Simulation summary

| Compound | System | Method | Remark | Overall permeation barrier along the optimal minimum-energy path (MEP) through the glass, referenced to the isolated gas species [eV] | Percolation barrier for diffusion through the glass, measured from the deepest site [eV] | Zero-point energy (ZPE) correction to the energy barrier for permeation [eV] |
|---|---|---|---|---|---|---|
| Si$_4$O$_5$N$_2$ in the amorphous state | one Ne atom, bottleneck geometry for a single cell: centre to nearest atom of the empty glass 2.05 Å, ring composition 6 Si, 3 N and 3 O, shortest guest–glass separation Ne···O 2.38 Å | r²SCAN+rVV10 | not checked against measurements; a learned potential made the glass; the top is approximate, as no saddle converged | 0.49 | 0.65 | 0.03 |